Relaxed structures from a DFT study of interstitial N at the threading edge (a-type) dislocation in SiC (P63mc)

They can include metastable forms and reference structures, such as a clean host or a free molecule. Learned potentials proposed many of the starting structures, and made any amorphous part.

The defect in the perfect supercell (C240NSi240, charge +3, net moment 1.8 μB), relaxed in r2SCAN:
481
Lattice="15.3883 -15.992 0 15.3883 15.992 0 0 0 10.0766" pbc="T T T"
Si 13.835 -13.322 0.006
Si 16.912 -13.294 0.016
Si 12.306 -10.657 0.002
Si 15.383 -10.649 0.001
Si 7.695 -7.999 0.001
Si 10.77 -7.995 0
Si 13.847 -7.991 0
Si 16.925 -7.989 -0.001
Si 6.161 -5.341 0.001
Si 9.236 -5.333 -0.001
Si 12.31 -5.33 -0.001
Si 15.387 -5.328 -0.001
Si 18.464 -5.326 -0.001
Si 21.541 -5.327 0
Si 24.617 -5.329 0.001
Si 4.636 -2.694 0.016
Si 16.926 -2.663 0
Si 20.002 -2.663 0
Si 23.077 -2.664 0.002
Si 26.149 -2.668 0.004
Si 15.39 0.001 -0.001
Si 18.465 0.001 0
Si 21.539 0.001 0.002
Si 24.611 0 0.004
Si 27.677 -0.004 0.01
Si 30.731 -0.013 0.035
Si 16.928 2.665 0
Si 20.004 2.665 0.001
Si 23.078 2.666 0.002
Si 26.152 2.667 0.004
Si 12.313 5.331 -0.001
Si 15.389 5.328 0.001
Si 18.466 5.328 0.001
Si 21.543 5.329 0.001
Si 24.619 5.331 0.002
Si 10.771 7.997 0
Si 13.845 7.989 0.003
Si 16.924 7.988 0.003
Si 20.005 7.99 0.002
Si 15.374 10.645 0.009
Si 18.462 10.647 0.005
Si 12.301 10.656 0.004
Si 13.828 13.315 0.011
Si 16.892 13.295 0.035
C 13.847 -13.326 1.892
C 16.917 -13.314 1.888
C 12.309 -10.661 1.89
C 15.387 -10.659 1.89
C 18.465 -10.658 1.884
C 7.694 -7.998 1.889
C 10.771 -7.997 1.888
C 13.848 -7.995 1.888
C 16.926 -7.995 1.887
C 20.004 -7.993 1.885
C 6.155 -5.334 1.89
C 9.232 -5.332 1.887
C 12.31 -5.331 1.887
C 15.387 -5.331 1.887
C 18.464 -5.33 1.887
C 21.542 -5.329 1.887
C 24.619 -5.33 1.888
C 4.622 -2.68 1.888
C 7.696 -2.668 1.884
C 10.773 -2.666 1.885
C 13.849 -2.666 1.886
C 16.926 -2.666 1.887
C 20.003 -2.665 1.887
C 23.079 -2.665 1.889
C 26.155 -2.667 1.892
C 3.085 0.004 1.871
C 6.172 0.008 1.863
C 9.242 0.002 1.879
C 12.315 0 1.884
C 15.39 -0.001 1.886
C 18.465 -0.001 1.887
C 21.542 -0.001 1.889
C 24.617 -0.001 1.891
C 27.693 -0.002 1.896
C 30.765 -0.003 1.909
C 4.632 2.677 1.864
C 7.703 2.671 1.878
C 10.777 2.667 1.883
C 13.852 2.665 1.886
C 16.928 2.664 1.888
C 20.005 2.664 1.888
C 23.082 2.664 1.889
C 26.158 2.665 1.891
C 6.162 5.339 1.88
C 9.237 5.334 1.883
C 12.312 5.33 1.886
C 15.389 5.329 1.888
C 18.466 5.329 1.889
C 21.544 5.329 1.889
C 24.621 5.33 1.889
C 7.696 8 1.885
C 10.771 7.996 1.887
C 13.848 7.993 1.89
C 16.926 7.993 1.891
C 20.004 7.994 1.89
C 12.306 10.659 1.891
C 15.383 10.657 1.896
C 18.464 10.658 1.892
C 13.842 13.323 1.898
C 16.918 13.318 1.909
Si 15.378 -14.21 2.522
Si 13.845 -11.545 2.522
Si 16.925 -11.534 2.523
Si 9.232 -8.885 2.521
Si 12.309 -8.882 2.52
Si 15.386 -8.878 2.519
Si 18.466 -8.875 2.517
Si 21.547 -8.872 2.514
Si 7.697 -6.224 2.52
Si 10.773 -6.22 2.519
Si 13.848 -6.217 2.519
Si 16.926 -6.215 2.519
Si 20.003 -6.213 2.518
Si 23.081 -6.214 2.519
Si 6.167 -3.564 2.523
Si 9.239 -3.557 2.517
Si 12.313 -3.555 2.518
Si 15.388 -3.553 2.519
Si 18.464 -3.551 2.519
Si 21.54 -3.551 2.52
Si 24.615 -3.554 2.522
Si 1.525 -0.897 2.503
Si 4.651 -0.901 2.456
Si 7.716 -0.892 2.504
Si 10.783 -0.89 2.514
Si 13.854 -0.889 2.518
Si 16.928 -0.887 2.519
Si 20.003 -0.887 2.521
Si 23.078 -0.888 2.522
Si 26.15 -0.891 2.524
Si 29.219 -0.897 2.533
Si 3.084 1.814 2.456
Si 6.172 1.787 2.498
Si 9.245 1.78 2.511
Si 12.317 1.777 2.517
Si 15.39 1.777 2.519
Si 18.466 1.777 2.52
Si 21.542 1.777 2.521
Si 24.617 1.777 2.522
Si 27.691 1.777 2.524
Si 10.776 4.445 2.516
Si 13.851 4.442 2.519
Si 16.927 4.441 2.521
Si 20.004 4.441 2.521
Si 23.081 4.442 2.522
Si 26.157 4.443 2.522
Si 4.624 4.464 2.504
Si 7.702 4.452 2.511
Si 9.234 7.112 2.517
Si 12.309 7.106 2.52
Si 15.386 7.104 2.522
Si 18.465 7.104 2.522
Si 21.544 7.105 2.521
Si 10.767 9.772 2.521
Si 13.841 9.766 2.523
Si 16.922 9.765 2.523
Si 20.006 9.766 2.522
Si 12.299 12.433 2.525
Si 15.371 12.426 2.533
Si 18.465 12.426 2.522
C 15.388 -14.215 4.417
C 13.849 -11.551 4.416
C 16.928 -11.551 4.42
C 9.232 -8.885 4.415
C 12.31 -8.885 4.414
C 15.388 -8.885 4.413
C 18.465 -8.883 4.412
C 21.546 -8.874 4.407
C 7.693 -6.22 4.414
C 10.771 -6.22 4.413
C 13.849 -6.22 4.413
C 16.926 -6.219 4.412
C 20.003 -6.217 4.412
C 23.081 -6.215 4.412
C 6.154 -3.553 4.42
C 9.234 -3.555 4.412
C 12.311 -3.556 4.411
C 15.388 -3.555 4.412
C 18.464 -3.553 4.412
C 21.541 -3.553 4.413
C 24.617 -3.554 4.415
C 1.559 -0.877 4.424
C 4.679 -0.904 4.351
C 7.718 -0.891 4.397
C 10.783 -0.891 4.407
C 13.854 -0.89 4.411
C 16.928 -0.889 4.412
C 20.004 -0.889 4.413
C 23.08 -0.889 4.415
C 26.156 -0.891 4.417
C 29.238 -0.893 4.425
C 3.096 1.838 4.351
C 6.169 1.784 4.396
C 9.242 1.778 4.406
C 12.315 1.776 4.41
C 15.39 1.776 4.412
C 18.466 1.776 4.413
C 21.543 1.776 4.414
C 24.62 1.776 4.416
C 27.697 1.775 4.418
C 7.7 4.449 4.406
C 10.774 4.443 4.41
C 13.851 4.441 4.412
C 16.927 4.441 4.414
C 20.005 4.441 4.414
C 23.082 4.441 4.415
C 26.159 4.441 4.416
C 4.627 4.464 4.397
C 9.233 7.111 4.411
C 12.309 7.107 4.413
C 15.387 7.106 4.415
C 18.465 7.106 4.415
C 21.543 7.106 4.415
C 10.768 9.773 4.414
C 13.844 9.77 4.416
C 16.924 9.771 4.418
C 20.003 9.771 4.416
C 12.305 12.436 4.419
C 15.385 12.439 4.425
C 18.465 12.436 4.417
Si 3.146 0.039 4.728
Si 13.838 -13.323 5.039
Si 16.919 -13.325 5.023
Si 12.306 -10.66 5.039
Si 15.384 -10.657 5.036
Si 18.469 -10.653 5.033
Si 10.771 -7.997 5.039
Si 13.848 -7.996 5.037
Si 16.926 -7.993 5.036
Si 20.005 -7.99 5.034
Si 23.085 -7.988 5.034
Si 6.157 -5.338 5.037
Si 9.235 -5.334 5.037
Si 12.312 -5.333 5.037
Si 15.388 -5.331 5.037
Si 18.464 -5.329 5.037
Si 21.541 -5.329 5.037
Si 24.617 -5.33 5.038
Si 4.614 -2.674 5.023
Si 7.703 -2.668 5.034
Si 10.778 -2.668 5.035
Si 13.852 -2.668 5.036
Si 16.927 -2.667 5.037
Si 20.002 -2.666 5.038
Si 23.077 -2.666 5.039
Si 26.151 -2.668 5.042
Si 6.206 0.009 5
Si 9.258 0.001 5.026
Si 12.321 -0.002 5.034
Si 15.392 -0.002 5.037
Si 18.466 -0.002 5.038
Si 21.541 -0.002 5.039
Si 24.614 -0.002 5.04
Si 27.686 -0.002 5.041
Si 30.765 0.008 5.037
Si 4.65 2.705 5
Si 7.716 2.678 5.025
Si 10.783 2.668 5.033
Si 13.854 2.663 5.037
Si 16.928 2.662 5.039
Si 20.004 2.662 5.04
Si 23.08 2.663 5.04
Si 26.154 2.665 5.041
Si 9.241 5.337 5.033
Si 12.313 5.329 5.037
Si 15.389 5.326 5.039
Si 18.466 5.325 5.04
Si 21.543 5.327 5.04
Si 24.619 5.329 5.04
Si 6.169 5.351 5.025
Si 10.771 7.996 5.038
Si 13.846 7.989 5.04
Si 16.925 7.987 5.041
Si 20.005 7.988 5.04
Si 23.082 7.992 5.039
Si 15.38 10.649 5.041
Si 18.463 10.647 5.04
Si 12.303 10.656 5.041
Si 13.837 13.319 5.046
Si 16.928 13.311 5.037
C 3.495 0.241 6.568
C 16.944 -13.372 6.928
C 13.841 -13.33 6.93
C 12.309 -10.661 6.927
C 15.392 -10.667 6.924
C 18.466 -10.667 6.923
C 7.692 -7.994 6.927
C 10.77 -7.996 6.926
C 13.85 -7.999 6.926
C 16.926 -7.997 6.924
C 20.003 -7.993 6.923
C 23.085 -7.985 6.922
C 6.152 -5.325 6.925
C 9.231 -5.33 6.925
C 12.31 -5.332 6.925
C 15.387 -5.332 6.925
C 18.464 -5.33 6.924
C 21.54 -5.329 6.925
C 24.617 -5.329 6.926
C 7.688 -2.663 6.923
C 10.772 -2.668 6.923
C 13.85 -2.667 6.924
C 16.926 -2.666 6.925
C 20.002 -2.665 6.925
C 23.077 -2.666 6.927
C 26.148 -2.669 6.929
C 4.585 -2.629 6.928
C 6.24 -0.002 6.897
C 9.265 -0.003 6.915
C 12.322 -0.002 6.922
C 15.392 -0.001 6.924
C 18.465 0 6.926
C 21.539 0 6.927
C 24.609 -0.002 6.928
C 27.666 -0.008 6.929
C 30.697 -0.019 6.934
C 4.657 2.741 6.897
C 7.714 2.677 6.916
C 10.782 2.666 6.921
C 13.854 2.664 6.924
C 16.929 2.664 6.926
C 20.004 2.665 6.927
C 23.08 2.665 6.928
C 26.155 2.665 6.929
C 9.239 5.338 6.921
C 12.312 5.329 6.924
C 15.389 5.328 6.927
C 18.466 5.329 6.928
C 21.543 5.33 6.928
C 24.619 5.332 6.928
C 6.169 5.36 6.915
C 10.77 7.997 6.925
C 13.843 7.987 6.927
C 16.924 7.991 6.929
C 20.004 7.994 6.928
C 15.365 10.636 6.929
C 12.301 10.655 6.929
C 18.458 10.655 6.931
C 13.825 13.313 6.935
C 16.871 13.266 6.934
N 2.596 -0.278 7.306
Si 12.297 -12.432 7.562
Si 15.371 -12.429 7.56
Si 18.473 -12.43 7.564
Si 10.768 -9.772 7.559
Si 13.845 -9.772 7.559
Si 16.927 -9.768 7.557
Si 20.007 -9.763 7.554
Si 9.232 -7.109 7.559
Si 12.31 -7.109 7.558
Si 15.387 -7.107 7.557
Si 18.464 -7.104 7.556
Si 21.543 -7.103 7.556
Si 4.615 -4.463 7.56
Si 7.697 -4.445 7.557
Si 10.774 -4.446 7.557
Si 13.849 -4.444 7.557
Si 16.925 -4.443 7.557
Si 20.002 -4.442 7.557
Si 23.077 -4.442 7.558
Si 26.151 -4.446 7.561
Si 6.165 -1.775 7.565
Si 9.242 -1.78 7.555
Si 12.315 -1.779 7.556
Si 15.389 -1.779 7.557
Si 18.464 -1.779 7.558
Si 21.538 -1.778 7.559
Si 24.61 -1.779 7.561
Si 27.674 -1.785 7.566
Si 7.769 0.905 7.551
Si 10.797 0.891 7.554
Si 13.858 0.887 7.556
Si 16.929 0.886 7.558
Si 20.002 0.886 7.559
Si 23.073 0.887 7.56
Si 26.135 0.889 7.563
Si 29.165 0.891 7.568
Si 4.878 1.04 7.566
Si 18.466 3.55 7.559
Si 6.207 3.611 7.551
Si 9.256 3.566 7.552
Si 12.319 3.554 7.556
Si 15.391 3.55 7.558
Si 21.542 3.552 7.56
Si 24.615 3.555 7.56
Si 7.71 6.239 7.554
Si 10.778 6.222 7.556
Si 13.849 6.212 7.559
Si 16.927 6.211 7.56
Si 20.005 6.213 7.56
Si 23.08 6.218 7.56
Si 9.234 8.889 7.557
Si 12.306 8.878 7.56
Si 15.377 8.861 7.563
Si 18.465 8.868 7.562
Si 21.542 8.879 7.56
Si 13.83 11.533 7.565
Si 16.893 11.485 7.568
Si 15.339 14.187 7.579
Si 2.997 -2.025 7.684
Si 1.284 0.943 7.684
C 16.926 -9.772 9.45
C 20.006 -9.771 9.448
C 18.465 -7.106 9.45
C 21.543 -7.106 9.449
C 9.234 -1.776 9.448
C 12.311 -1.777 9.449
C 4.623 0.893 9.411
C 7.708 0.894 9.439
C 10.78 0.89 9.446
C 13.853 0.888 9.449
C 6.167 3.564 9.439
C 9.242 3.559 9.445
C 12.315 3.554 9.449
C 7.7 6.226 9.447
C 10.775 6.221 9.45
C 12.305 -12.437 9.455
C 15.38 -12.434 9.45
C 18.464 -12.439 9.451
C 10.77 -9.772 9.453
C 13.847 -9.771 9.452
C 9.232 -7.108 9.452
C 12.309 -7.107 9.451
C 15.387 -7.107 9.451
C 4.615 -4.451 9.451
C 7.693 -4.443 9.45
C 10.771 -4.443 9.45
C 13.848 -4.443 9.45
C 16.925 -4.442 9.45
C 20.003 -4.442 9.45
C 23.08 -4.442 9.452
C 26.157 -4.443 9.454
C 3.067 -1.821 9.51
C 6.152 -1.778 9.451
C 15.387 -1.777 9.45
C 18.464 -1.777 9.451
C 21.541 -1.777 9.452
C 24.616 -1.777 9.454
C 27.69 -1.779 9.459
C 1.495 0.902 9.51
C 16.928 0.888 9.451
C 20.003 0.888 9.452
C 23.078 0.889 9.453
C 26.15 0.889 9.456
C 29.219 0.887 9.461
C 15.39 3.552 9.451
C 18.466 3.552 9.453
C 21.542 3.553 9.453
C 24.618 3.554 9.454
C 13.85 6.216 9.452
C 16.927 6.216 9.454
C 20.004 6.217 9.454
C 23.081 6.218 9.453
C 9.234 8.887 9.451
C 12.31 8.882 9.453
C 15.384 8.876 9.456
C 18.464 8.879 9.455
C 21.543 8.882 9.453
C 13.843 11.544 9.459
C 16.916 11.534 9.461
C 15.378 14.21 9.469
Si 18.466 -10.647 10.074
Si 20.005 -7.988 10.074
Si 23.085 -7.988 10.075
Si 7.704 -2.671 10.074
Si 10.777 -2.667 10.074
Si 13.85 -2.665 10.075
Si 3.071 -0.003 10.051
Si 6.18 -0.001 10.061
Si 9.25 0 10.071
Si 12.318 0 10.074
Si 4.627 2.689 10.061
Si 7.71 2.675 10.069
Si 10.781 2.668 10.073
Si 13.854 2.665 10.075
Si 6.163 5.347 10.071
Si 9.24 5.338 10.073

The defect in the perfect supercell (C240NSi240, charge +3, net moment 1.8 μB), relaxed in r2SCAN:
481
Lattice="15.3883 -15.992 0 15.3883 15.992 0 0 0 10.0766" pbc="T T T"
Si 13.861 -13.301 0.006
Si 16.933 -13.319 0.001
Si 12.311 -10.651 0.003
Si 15.39 -10.652 0
Si 7.696 -7.993 0.003
Si 10.772 -7.991 0.002
Si 13.847 -7.991 -0.001
Si 24.369 -5.477 0.021
Si 6.165 -5.329 0.003
Si 9.236 -5.327 0.001
Si 12.309 -5.327 -0.001
Si 4.629 -2.663 0.003
Si 7.7 -2.663 0.001
Si 10.774 -2.663 -0.001
Si 23.075 -2.665 0
Si 0.02 0.018 0.008
Si 3.087 0.004 0.003
Si 6.161 0.001 -0.001
Si 21.541 0.003 0
Si 24.625 0.024 0.01
Si 27.731 0.071 0.013
Si 16.928 2.666 0
Si 20.006 2.667 0.001
Si 23.084 2.672 0.004
Si 26.162 2.684 0.007
Si 12.311 5.326 -0.001
Si 15.393 5.329 0.003
Si 18.47 5.329 0.003
Si 21.546 5.332 0.003
Si 24.621 5.338 0.004
Si 10.767 7.989 0
Si 13.871 7.987 0.01
Si 16.942 7.989 0.007
Si 20.012 7.995 0.004
Si 15.465 10.654 0.013
Si 18.493 10.66 0.007
Si 16.953 13.335 0.008
Si 13.903 13.358 0.018
Si 26.247 -2.404 0.135
Si 12.58 10.606 0.135
C 13.855 -13.316 1.893
C 16.929 -13.324 1.888
C 12.311 -10.656 1.89
C 15.389 -10.657 1.887
C 18.463 -10.663 1.883
C 7.696 -7.995 1.891
C 10.772 -7.993 1.889
C 13.848 -7.993 1.886
C 16.923 -7.995 1.882
C 19.997 -8 1.875
C 6.161 -5.33 1.891
C 9.235 -5.33 1.889
C 12.31 -5.329 1.886
C 15.385 -5.329 1.883
C 18.458 -5.33 1.878
C 21.529 -5.332 1.866
C 24.621 -5.332 1.855
C 4.622 -2.665 1.891
C 7.697 -2.665 1.888
C 10.774 -2.665 1.886
C 13.85 -2.664 1.885
C 16.927 -2.664 1.882
C 20.004 -2.665 1.879
C 23.081 -2.665 1.878
C 0.007 0.007 1.894
C 3.082 0.001 1.89
C 6.158 -0.001 1.887
C 9.235 0 1.886
C 12.312 0 1.886
C 15.39 0.001 1.885
C 18.468 0.001 1.885
C 21.546 0 1.887
C 24.625 0.008 1.896
C 27.709 0.018 1.901
C 4.616 2.662 1.885
C 7.695 2.663 1.883
C 10.773 2.665 1.885
C 13.851 2.665 1.887
C 16.929 2.665 1.888
C 20.007 2.665 1.889
C 23.084 2.668 1.891
C 26.162 2.672 1.895
C 6.151 5.323 1.878
C 9.232 5.328 1.879
C 12.311 5.331 1.886
C 15.391 5.329 1.89
C 18.469 5.329 1.891
C 21.545 5.331 1.891
C 24.622 5.334 1.891
C 7.685 7.983 1.866
C 10.771 7.993 1.878
C 13.857 7.994 1.896
C 16.934 7.994 1.895
C 20.009 7.995 1.892
C 15.409 10.66 1.901
C 18.478 10.661 1.894
C 13.865 13.335 1.899
C 16.937 13.329 1.895
C 26.178 -2.626 1.952
C 12.354 10.656 1.952
Si 15.394 -14.205 2.525
Si 13.851 -11.538 2.523
Si 16.925 -11.547 2.518
Si 9.234 -8.88 2.523
Si 12.31 -8.878 2.521
Si 15.385 -8.88 2.518
Si 18.456 -8.888 2.513
Si 21.527 -8.898 2.507
Si 7.698 -6.217 2.523
Si 10.773 -6.215 2.521
Si 13.847 -6.215 2.518
Si 16.919 -6.218 2.514
Si 19.985 -6.226 2.507
Si 23.047 -6.24 2.497
Si 6.161 -3.552 2.522
Si 9.236 -3.551 2.52
Si 12.311 -3.551 2.518
Si 15.387 -3.551 2.516
Si 18.46 -3.553 2.512
Si 21.532 -3.554 2.509
Si 24.611 -3.541 2.502
Si 1.548 -0.883 2.526
Si 4.622 -0.887 2.522
Si 7.697 -0.887 2.52
Si 10.774 -0.887 2.518
Si 13.85 -0.887 2.518
Si 16.927 -0.886 2.517
Si 20.002 -0.886 2.516
Si 23.079 -0.88 2.52
Si 29.252 -0.871 2.533
Si 3.079 1.778 2.52
Si 6.156 1.776 2.517
Si 9.234 1.776 2.517
Si 12.312 1.776 2.518
Si 15.389 1.777 2.519
Si 18.467 1.778 2.52
Si 21.543 1.781 2.521
Si 24.62 1.793 2.527
Si 27.706 1.801 2.531
Si 4.611 4.437 2.515
Si 7.691 4.437 2.513
Si 10.772 4.438 2.516
Si 13.852 4.439 2.52
Si 16.931 4.44 2.522
Si 20.007 4.443 2.522
Si 23.083 4.448 2.523
Si 26.161 4.453 2.524
Si 9.227 7.097 2.509
Si 12.316 7.099 2.52
Si 15.401 7.098 2.527
Si 18.474 7.104 2.525
Si 21.547 7.109 2.523
Si 10.778 9.756 2.502
Si 16.951 9.768 2.532
Si 20.016 9.772 2.525
Si 15.411 12.441 2.533
Si 18.479 12.439 2.526
Si 26.166 -0.833 2.563
Si 13.901 9.75 2.563
Si 12.345 12.457 2.552
C 15.389 -14.213 4.418
C 16.924 -11.55 4.411
C 13.849 -11.546 4.415
C 9.233 -8.883 4.416
C 12.309 -8.882 4.414
C 15.384 -8.883 4.41
C 18.458 -8.888 4.405
C 21.531 -8.895 4.398
C 7.696 -6.219 4.416
C 10.772 -6.218 4.413
C 13.847 -6.218 4.411
C 16.921 -6.22 4.406
C 19.99 -6.225 4.398
C 23.051 -6.238 4.368
C 6.158 -3.554 4.416
C 9.235 -3.553 4.413
C 12.312 -3.552 4.412
C 15.388 -3.553 4.409
C 18.465 -3.555 4.406
C 21.542 -3.557 4.403
C 24.62 -3.559 4.39
C 1.541 -0.888 4.419
C 4.618 -0.889 4.415
C 7.696 -0.889 4.413
C 10.774 -0.888 4.412
C 13.851 -0.888 4.411
C 16.929 -0.888 4.41
C 20.006 -0.889 4.41
C 23.085 -0.889 4.413
C 26.163 -0.872 4.439
C 29.241 -0.885 4.425
C 3.076 1.775 4.413
C 6.155 1.776 4.411
C 9.234 1.776 4.41
C 12.312 1.777 4.411
C 15.39 1.777 4.412
C 18.468 1.777 4.413
C 21.546 1.777 4.415
C 24.622 1.779 4.421
C 27.701 1.784 4.422
C 4.611 4.437 4.407
C 7.692 4.44 4.407
C 10.772 4.441 4.409
C 13.85 4.442 4.413
C 16.929 4.442 4.416
C 20.007 4.442 4.416
C 23.084 4.443 4.417
C 26.16 4.445 4.418
C 9.229 7.106 4.403
C 12.312 7.108 4.413
C 15.391 7.106 4.421
C 18.469 7.106 4.418
C 21.546 7.107 4.417
C 10.768 9.772 4.39
C 13.865 9.766 4.439
C 16.935 9.771 4.423
C 20.01 9.772 4.418
C 12.32 12.442 4.429
C 15.393 12.438 4.426
C 18.47 12.438 4.419
Si 13.854 -13.318 5.042
Si 16.928 -13.325 5.039
Si 12.31 -10.657 5.04
Si 15.387 -10.659 5.037
Si 18.46 -10.665 5.033
Si 7.696 -7.996 5.041
Si 10.771 -7.995 5.039
Si 13.846 -7.995 5.037
Si 16.92 -7.997 5.032
Si 19.991 -8.004 5.025
Si 24.579 -5.356 4.952
Si 6.161 -5.331 5.041
Si 9.235 -5.331 5.039
Si 12.309 -5.33 5.037
Si 15.383 -5.331 5.034
Si 18.453 -5.332 5.028
Si 21.519 -5.338 5.013
Si 4.623 -2.665 5.042
Si 7.697 -2.667 5.039
Si 10.773 -2.667 5.038
Si 13.85 -2.666 5.036
Si 16.924 -2.665 5.033
Si 19.998 -2.664 5.03
Si 23.075 -2.664 5.024
Si 26.159 -2.655 5.011
Si 0.009 0.007 5.044
Si 3.082 0.001 5.04
Si 6.158 -0.002 5.038
Si 9.235 -0.003 5.037
Si 12.312 -0.003 5.037
Si 15.389 -0.001 5.036
Si 18.465 0 5.035
Si 21.54 0.003 5.036
Si 24.614 0.011 5.05
Si 4.615 2.661 5.036
Si 7.694 2.66 5.035
Si 10.773 2.66 5.036
Si 13.851 2.661 5.038
Si 16.929 2.663 5.039
Si 20.005 2.665 5.039
Si 23.081 2.67 5.042
Si 26.161 2.673 5.044
Si 6.147 5.319 5.028
Si 9.23 5.321 5.03
Si 12.311 5.323 5.036
Si 15.392 5.324 5.042
Si 18.469 5.328 5.041
Si 21.545 5.331 5.041
Si 24.621 5.334 5.041
Si 7.676 7.977 5.013
Si 10.77 7.987 5.025
Si 13.855 7.982 5.05
Si 16.935 7.992 5.045
Si 20.01 7.994 5.043
Si 12.32 10.654 5.011
Si 18.477 10.661 5.044
Si 16.939 13.33 5.045
Si 27.71 0.016 5.051
Si 15.408 10.662 5.052
Si 13.865 13.335 5.05
C 24.54 -5.379 6.815
C 13.85 -13.323 6.929
C 16.927 -13.326 6.926
C 12.31 -10.659 6.928
C 15.386 -10.659 6.924
C 18.461 -10.664 6.92
C 7.695 -7.995 6.928
C 10.771 -7.994 6.927
C 13.847 -7.994 6.924
C 16.921 -7.997 6.92
C 19.992 -8.003 6.913
C 23.058 -8.015 6.901
C 6.158 -5.33 6.929
C 9.234 -5.329 6.926
C 12.31 -5.329 6.924
C 15.384 -5.33 6.921
C 18.454 -5.333 6.915
C 21.516 -5.343 6.901
C 4.62 -2.665 6.929
C 7.697 -2.665 6.927
C 10.773 -2.664 6.925
C 13.85 -2.664 6.923
C 16.927 -2.664 6.921
C 20.003 -2.666 6.918
C 23.083 -2.669 6.921
C 26.155 -2.671 6.921
C 0.004 0.003 6.932
C 3.08 0 6.928
C 6.157 -0.001 6.926
C 9.235 0 6.924
C 12.312 0.001 6.924
C 15.39 0.001 6.924
C 18.467 0.001 6.923
C 21.545 -0.001 6.925
C 24.623 -0.004 6.939
C 27.701 0.002 6.936
C 4.615 2.662 6.923
C 7.695 2.663 6.922
C 10.773 2.665 6.923
C 13.851 2.666 6.925
C 16.928 2.667 6.926
C 20.006 2.665 6.927
C 23.084 2.664 6.93
C 26.161 2.667 6.932
C 6.147 5.321 6.916
C 9.231 5.328 6.919
C 12.311 5.331 6.925
C 15.388 5.332 6.93
C 18.467 5.331 6.929
C 21.545 5.331 6.929
C 24.621 5.332 6.929
C 10.769 7.997 6.921
C 13.846 7.999 6.939
C 16.929 7.996 6.933
C 20.006 7.996 6.93
C 12.303 10.659 6.921
C 15.39 10.662 6.937
C 18.47 10.661 6.931
C 13.854 13.329 6.944
C 16.932 13.328 6.933
Si 26.074 -4.492 7.275
Si 19.996 -9.781 7.548
Si 18.454 -7.11 7.548
Si 21.521 -7.121 7.536
Si 23.037 -4.452 7.505
Si 19.982 -4.444 7.539
Si 7.682 6.199 7.54
Si 9.202 8.849 7.505
Si 12.312 -12.432 7.561
Si 15.391 -12.433 7.559
Si 18.466 -12.44 7.555
Si 10.771 -9.77 7.56
Si 13.848 -9.77 7.558
Si 16.923 -9.773 7.554
Si 9.233 -7.107 7.56
Si 12.309 -7.107 7.558
Si 15.383 -7.107 7.554
Si 4.624 -4.442 7.562
Si 7.697 -4.443 7.56
Si 10.772 -4.442 7.558
Si 13.846 -4.442 7.555
Si 16.918 -4.442 7.551
Si 3.087 -1.775 7.562
Si 6.16 -1.778 7.559
Si 9.235 -1.778 7.558
Si 12.312 -1.778 7.556
Si 15.387 -1.776 7.555
Si 18.462 -1.775 7.552
Si 21.536 -1.774 7.55
Si 24.618 -1.778 7.554
Si 27.711 -1.768 7.557
Si 1.546 0.893 7.561
Si 4.62 0.886 7.558
Si 7.696 0.885 7.556
Si 10.774 0.885 7.556
Si 13.851 0.887 7.556
Si 16.927 0.889 7.556
Si 20.003 0.89 7.556
Si 23.079 0.891 7.56
Si 26.162 0.897 7.563
Si 29.248 0.899 7.562
Si 6.152 3.544 7.552
Si 9.233 3.547 7.553
Si 12.312 3.549 7.556
Si 15.39 3.551 7.559
Si 18.467 3.553 7.559
Si 21.544 3.554 7.56
Si 24.621 3.558 7.561
Si 10.77 6.209 7.55
Si 13.85 6.213 7.56
Si 16.931 6.216 7.562
Si 20.007 6.218 7.561
Si 23.083 6.22 7.561
Si 12.307 8.881 7.554
Si 15.396 8.881 7.563
Si 18.472 8.883 7.563
Si 21.547 8.884 7.561
Si 13.863 11.555 7.557
Si 16.942 11.552 7.563
Si 15.405 14.224 7.565
C 25.763 -4.672 9.135
C 18.468 -12.438 9.449
C 16.927 -9.77 9.447
C 20 -9.779 9.443
C 15.385 -7.105 9.447
C 18.457 -7.107 9.442
C 21.525 -7.118 9.434
C 13.847 -4.44 9.448
C 16.918 -4.439 9.444
C 19.978 -4.439 9.434
C 23.013 -4.442 9.414
C 12.312 -1.775 9.45
C 15.389 -1.774 9.448
C 18.467 -1.774 9.446
C 21.552 -1.778 9.445
C 7.698 0.888 9.449
C 10.774 0.889 9.45
C 6.154 3.545 9.445
C 9.236 3.553 9.446
C 12.312 3.556 9.45
C 7.683 6.194 9.435
C 10.775 6.226 9.445
C 9.197 8.823 9.414
C 12.314 -12.432 9.456
C 15.395 -12.428 9.452
C 10.772 -9.77 9.453
C 13.849 -9.769 9.451
C 9.234 -7.106 9.453
C 12.309 -7.105 9.451
C 4.629 -4.44 9.455
C 7.699 -4.441 9.453
C 10.773 -4.441 9.451
C 3.09 -1.773 9.455
C 6.162 -1.776 9.453
C 9.236 -1.776 9.451
C 24.657 -1.805 9.464
C 27.759 -1.711 9.46
C 1.549 0.895 9.454
C 4.621 0.887 9.451
C 13.851 0.89 9.45
C 16.928 0.89 9.45
C 20.008 0.888 9.451
C 23.087 0.884 9.455
C 26.167 0.898 9.459
C 29.262 0.915 9.456
C 15.388 3.557 9.453
C 18.468 3.553 9.453
C 21.546 3.552 9.454
C 24.622 3.558 9.456
C 13.847 6.225 9.454
C 16.93 6.218 9.456
C 20.007 6.218 9.455
C 23.083 6.221 9.454
C 12.303 8.929 9.464
C 15.399 8.885 9.46
C 18.472 8.884 9.457
C 21.547 8.885 9.455
C 13.936 11.569 9.46
C 16.961 11.557 9.457
C 15.416 14.23 9.459
N 26.676 -4.144 9.835
Si 18.461 -10.663 10.072
Si 16.919 -7.995 10.071
Si 19.983 -8.007 10.065
Si 15.381 -5.328 10.073
Si 18.443 -5.332 10.068
Si 21.474 -5.348 10.061
Si 13.849 -2.662 10.074
Si 16.924 -2.662 10.072
Si 19.998 -2.662 10.069
Si 9.236 0 10.075
Si 12.312 0.001 10.074
Si 15.388 0.002 10.074
Si 18.465 0.003 10.074
Si 4.616 2.662 10.074
Si 7.695 2.662 10.072
Si 10.774 2.663 10.073
Si 13.851 2.665 10.075
Si 6.141 5.313 10.068
Si 9.232 5.323 10.069
Si 7.644 7.944 10.061
